- FSG (SiOF) with 7 at.% F (modeled as Si36F8O68), one Cl2 molecule, saddle point at one simulation cell's bottleneck, Si11O11 ring, centered 1.98 Å from the closest atom of the pristine glass, closest contact Cl···F = 2.76 Å: r²SCAN+rVV10 (remark: the glass is a bond-switching model) harmonic wavenumber of the guest with the glass held still (highest mode) 550 cm-1, harmonic wavenumber of the guest with the glass held still (2nd highest mode) 190 cm-1, harmonic wavenumber of the guest with the glass held still (3rd highest mode) 180 cm-1, harmonic wavenumber of the guest with the glass held still (4th highest mode) 140 cm-1, harmonic wavenumber of the guest with the glass held still (5th highest mode) 100 cm-1